First-principles data

Formula	Symmetry	Method	Remark	Energy of mixing from GaB3P4 and GaB3Sb4 in the P-43m structure [meV/atom]
orthorhombic GaB3Sb2P2	Cmm2, no. 35	PW91	doubtful: it includes the strain energy of another functional's geometry	111.8